At the SCAN level, a neutral V_S center (site 2 of 3) in trigonal ordered HfS1.5Se0.5 (#156) (supercell of 24 atoms) (remark: doubtful: the moment doesn't fit the electron count, so bands are partly filled on this k-mesh) shows a net spin magnetization integrated over the cell of 1.126 μB and a maximum atom-resolved spin moment of 0.165 μB.